Task: estimate the transition-state theory on PBEsol result for a single Al adatom on Rh(110) (remark: the same calculation in r2SCAN+rVV10 missed its lab check on barriers).
Answer: per-path rate constant for hopping in the direction with the second-lowest barrier at 25 °C 2.6e-13 s⁻¹, per-path rate constant for hopping in the direction with the second-lowest barrier at 100 °C 3.1e-08 s⁻¹, per-path rate constant for hopping in the direction with the second-lowest barrier at 250 °C 0.019 s⁻¹ and per-path rate constant for hopping in the direction with the second-lowest barrier at 400 °C 30 s⁻¹

Q: What does transition-state theory on PBEsol with r²SCAN+rVV10's prefactor give for an Al adatom on Cu(110) (remark: the same calculation in r2SCAN+rVV10 missed its lab check on barriers)?
A: The per-path rate constant for hopping in the direction with the second-lowest barrier at 25 °C is 3.4e-07 s⁻¹, the per-path rate constant for hopping in the direction with the second-lowest barrier at 100 °C is 0.0025 s⁻¹, the per-path rate constant for hopping in the direction with the second-lowest barrier at 250 °C is 65 s⁻¹ and the per-path rate constant for hopping in the direction with the second-lowest barrier at 400 °C is 18000 s⁻¹.

Q: What does transition-state theory on PBEsol with r²SCAN+rVV10's prefactor give for a single Mo adatom on W(100) (remark: the same calculation in r2SCAN+rVV10 missed its lab check on barriers)?
A: The per-path rate constant for hopping in the direction with the second-lowest barrier at 25 °C is 9.1e-28 s⁻¹, the per-path rate constant for hopping in the direction with the second-lowest barrier at 100 °C is 8.7e-20 s⁻¹, the per-path rate constant for hopping in the direction with the second-lowest barrier at 250 °C is 1.1e-10 s⁻¹ and the per-path rate constant for hopping in the direction with the second-lowest barrier at 400 °C is 1.2e-05 s⁻¹.

Task: estimate the transition-state theory on rev-vdW-DF2 with r²SCAN+rVV10's prefactor result for an O adatom on bare InAs(110) (remark: the same calculation in r2SCAN+rVV10 missed its lab check on barriers; the saddle lies beneath the surface).
Answer: per-path rate constant for hopping in the direction with the second-lowest barrier at 25 °C 2e-14 s⁻¹, per-path rate constant for hopping in the direction with the second-lowest barrier at 100 °C 4.4e-09 s⁻¹, per-path rate constant for hopping in the direction with the second-lowest barrier at 250 °C 0.0055 s⁻¹ and per-path rate constant for hopping in the direction with the second-lowest barrier at 400 °C 13 s⁻¹

Q: What does transition-state theory on RPBE with rev-vdW-DF2's prefactor give for a single Ni adatom on bare RuO2(110) (remark: the same calculation in r2SCAN+rVV10 missed its lab check on barriers; the slab's magnetism may be an artefact)?
A: The per-path rate constant for hopping in the direction with the second-lowest barrier at 25 °C is 2.4e-09 s⁻¹, the per-path rate constant for hopping in the direction with the second-lowest barrier at 100 °C is 6.1e-05 s⁻¹, the per-path rate constant for hopping in the direction with the second-lowest barrier at 250 °C is 6.6 s⁻¹ and the per-path rate constant for hopping in the direction with the second-lowest barrier at 400 °C is 4100 s⁻¹.

Task: estimate the transition-state theory on RPBE with r²SCAN+rVV10's prefactor result for a C adatom on Mo(211) (remark: the same calculation in r2SCAN+rVV10 missed its lab check on barriers).
Answer: per-path rate constant for hopping in the direction with the second-lowest barrier at 25 °C 0.00048 s⁻¹, per-path rate constant for hopping in the direction with the second-lowest barrier at 100 °C 0.85 s⁻¹, per-path rate constant for hopping in the direction with the second-lowest barrier at 250 °C 4300 s⁻¹ and per-path rate constant for hopping in the direction with the second-lowest barrier at 400 °C 480000 s⁻¹

Q: What does transition-state theory on PBEsol with r²SCAN+rVV10's prefactor give for an Ag adatom on Al(110) (remark: the same calculation in r2SCAN+rVV10 missed its lab check on barriers)?
A: The per-path rate constant for hopping in the direction with the second-lowest barrier at 25 °C is 0.00012 s⁻¹, the per-path rate constant for hopping in the direction with the second-lowest barrier at 100 °C is 0.24 s⁻¹, the per-path rate constant for hopping in the direction with the second-lowest barrier at 250 °C is 1400 s⁻¹ and the per-path rate constant for hopping in the direction with the second-lowest barrier at 400 °C is 170000 s⁻¹.

Task: estimate the transition-state theory on r²SCAN+rVV10 result for a lone O adatom on bare anatase TiO2(101) (remark: this method missed its lab check on barriers).
Answer: per-path rate constant for hopping in the direction with the second-lowest barrier at 25 °C 2.1e-13 s⁻¹, per-path rate constant for hopping in the direction with the second-lowest barrier at 100 °C 3.2e-08 s⁻¹, per-path rate constant for hopping in the direction with the second-lowest barrier at 250 °C 0.026 s⁻¹ and per-path rate constant for hopping in the direction with the second-lowest barrier at 400 °C 51 s⁻¹

Task: estimate the transition-state theory on PBEsol with r²SCAN+rVV10's prefactor result for a single Pd adatom on bare GaAs(110) (remark: the same calculation in r2SCAN+rVV10 missed its lab check on barriers; it lies within the top layers, so is no ordinary adatom; the saddle lies beneath the surface).
Answer: per-path rate constant for hopping in the direction with the second-lowest barrier at 25 °C 1.6e-05 s⁻¹, per-path rate constant for hopping in the direction with the second-lowest barrier at 100 °C 0.039 s⁻¹, per-path rate constant for hopping in the direction with the second-lowest barrier at 250 °C 290 s⁻¹ and per-path rate constant for hopping in the direction with the second-lowest barrier at 400 °C 41000 s⁻¹